First-principles data

HSE run on zinc-blende InP (space group F-43m), interstitial In, charge +2, spin 1/2, about Td symmetry, nucleus: In with 4 P at 2.54 to 2.64 Å, 5.26 Å from the atom with the most spin, mean of 4 alike (remark: the isotropic part lacks core polarization) finished: isotropic hyperfine coupling constant a_iso for ¹¹⁵In = 374 MHz, anisotropic ¹¹⁵In hyperfine interaction constant b (A∥ = a + 2b) = 28.6 MHz
PW6B95-D3(BJ)//ωB97X-D3(BJ) run on reactant complex (RC) of MoO2Br2(g) + cyclo[OSiH2OSiH2](g) → MoO2(OSiH2OSiH2Br)Br(g), singlet; second reactant: a molecular model of a siloxane ring of two Si; surface modeled: silica (remark: not checked against measurements) finished: H(298 K) − ΣH(free reactants, 298 K) = -53.5 kJ/mol
ωB97X-D3(BJ) run on gas-phase insertion transition state [SiH4···GeH2]‡ leading to GeH3SiH3, reaction path with 2S+1 = 1 finished: length of the breaking Si–H bond = 1.76 Å, Mayer bond order for the Si-H bond being cleaved = 0.41, r_Si–Ge (forming bond) = 2.42 Å, Mayer bond order of the forming Si-Ge bond = 0.78, r_Ge–H (forming bond) = 1.72 Å, Mayer bond order of the forming Ge-H bond = 0.54
ωB97M-V//ωB97X-D3(BJ) run on gaseous Mo(CO)(NH3)⁺, cation of: ammine(carbonyl)molybdenum finished: ground state multiplicity M = 6
RPBE//r2SCAN+rVV10 run on clean (110) face of InAs, reaction Te (adatom) + As (top layer) → Te (top layer) + As (adatom) (an adatom's exchange into the top layer), 1.57 nm² supercell (remark: not checked against measurements) finished: energy of reaction = 0.27 eV, ΔE to the best-site product found = 0.21 eV
HSE06 ΔSCF on r2SCAN+rVV10 geometries run on bare a-InGaZnO4, C atom (in C2H6Ga; bonded to 3 H and Ga; C-Ga 1.97 Å) of reacted GaMe3 (split into C2H6Ga (on O) and CH3 (on Ga)), surface coverage 0.86 nm⁻² (remark: not checked against measurements; one small patch, and a learned potential made the glass; other products may be lower) finished: C 1s binding energy shift with respect to C bound to 3 H and one Ga in gaseous trimethylgallium = 0.41 eV
RPBE + a Boltzmann size-effect model run on TiPt8 (space group I4/mmm), orientation-averaged, single crystal, diffuse surface scattering (p = 0) (remark: not checked against measurements; its bulk resistivity comes from a calculation that missed its lab check) finished: film resistivity ρ at t = 5 nm, T = 295 K = 21.6 μΩ·cm, film resistivity ρ at t = 10 nm, T = 295 K = 17.4 μΩ·cm, film resistivity ρ at t = 20 nm, T = 295 K = 15.2 μΩ·cm, film resistivity ρ at t = 50 nm, T = 295 K = 13.9 μΩ·cm
r2SCAN on HSE06 geometries run on beta-silicon nitride (space group P63/m), interstitial Fe, charge 0, spin 1, about S6 symmetry, nucleus: Si with 4 N at 1.73 to 1.74 Å, 4.53 Å from the atom with the most spin, mean of 6 alike finished: spin density integrated over the atom's Voronoi cell = -0.002 electrons
ωB97M-V//ωB97X-D3(BJ) run on the gas-phase ion-pair formation e⁻ + GaO → Ga⁺ + O⁻ + e⁻ (remark: not checked against measurements) finished: thermochemical threshold at 0 K = 8.47 eV
r²SCAN run on titanium trialuminide (space group I4/mmm), complex of one Al atom on an Ti site and one Ti vacancy, Strukturbericht D0_22 (remark: this method missed its lab check on diffusion in compounds) finished: migration barrier in the basal plane = 3.31 eV, Q⊥c (formation plus migration), stoichiometric crystal at 300 °C = 6.04 eV, in-plane (basal) migration barrier E_m (reference: lowest metastable intermediate on the path) = 3.16 eV, migration energy E_m (∥ c) = 4.40 eV, E_a of diffusion along [001], formation energy included, stoichiometric material at 300 °C = 7.13 eV, c-direction migration barrier E_m (reference: lowest metastable intermediate on the path) = 4.25 eV
scalar-relativistic r2SCAN run on an isolated pair of neutral Na and Au atoms, lowest electronic state found, spin-unrestricted finished: expectation value of the S² operator with the atoms 2 Å apart = 0.00, expectation value of the S² operator with the atoms 2.2 Å apart = 0.00
r2SCAN+rVV10//rev-vdW-DF2 run on elementary step cyclo[C(CH2CH3)(SiH3)CHCHCHCH]* → C5H4Et* + SiH3* on the silicon-terminated NiSi2(111) surface (remark: the same calculation in rev-vdW-DF2 missed its lab check) finished: intrinsic activation energy of the surface step, from the adsorbed reactant = 0.84 eV, transition-state energy relative to the gas-phase reactant = -0.13 eV
DD-RSH-CAM run on wurtzite AlN (space group P63mc), Ni on Al's site finished: d_NN(Ni–N) at q = +1 = 1.88 Å, off-center displacement of Ni (charge state +1) = 0.09 Å, d_NN(Ni–N) at q = 0 = 1.92 Å, off-center displacement of Ni (charge state 0) = 0.01 Å, d_NN(Ni–N) at q = -1 = 2.03 Å, off-center displacement of Ni (charge state -1) = 0.03 Å
rev-vdW-DF2 run on solid C2H8Br2Si2 (SMILES Br[SiH2]CC[SiH2]Br), Pbca molecular crystal, 4 f.u. per primitive cell (remark: this method missed its lab check on differences between like compounds; melting and decomposition are ignored; this functional's sublimation energies depend on the pseudopotentials) finished: base-10 logarithm of the vapor pressure in Pa at -25 °C = -1.3, base-10 logarithm of the vapor pressure in Pa at 25 °C = 1.6, base-10 logarithm of the vapor pressure in Pa at 75 °C = 3.6, temperature giving 1 Torr saturation vapor pressure over the solid = 310 K
RPBE ΔSCF on r2SCAN+rVV10 geometries run on clean Ir(111), N atom (in NH2; bonded to 2 H, and to 2 Ir of the surface; one of 2 alike) of the adsorbed product of the step N2H4 → NH2* + NH2* (N2H4 dissociates at its N-N bond), surface coverage 0.98 nm⁻² (remark: the product may have lower forms) finished: E_B(N 1s) (E_F = 0, calibrated to one experimental line) = 398.67 eV
B2GP-PLYP-D3(BJ)//ωB97X-D3(BJ) run on dissociative attachment of a free electron to AlFBr2 (gas phase, products AlFBr⁻ and Br) (remark: not checked against measurements) finished: thermochemical threshold at 0 K = 1.99 eV